Simulation summary

## LaAl4 (I4/mmm)
DFT (r2SCAN) results
imaginary part of the interband dielectric function at 3 eV: 20
imaginary part of the interband dielectric function at 5 eV: 7.0

## Sr2Al7 (P-3m1)
DFT (r2SCAN) results
imaginary part of the interband dielectric function at 3 eV: 15
imaginary part of the interband dielectric function at 5 eV: 3.3